DFT results

Crystal; Symmetry; Case; Functional; Local spin population from Voronoi analysis [electrons]
monoclinic HfO₂; P2₁/c, No. 14; Ta–S complex (Ta_Hf–S_O), charge 0, spin 1/2, on the O site with 3 Hf at a mean 2.08 Å, about C1 symmetry, nucleus: O with 1 Ta at 2.11 Å and 3 Hf at 2.14 to 2.25 Å, 2.11 Å from the atom with the most spin; r²SCAN on HSE06 geometries; 0.058